Computed values

| crystal | symmetry | theory | volume per atom [Å3/atom] |
|---|---|---|---|
| Ag$_2$GeF$_6$ | P2$_1$/c | DFT (r2SCAN) | 14.2 |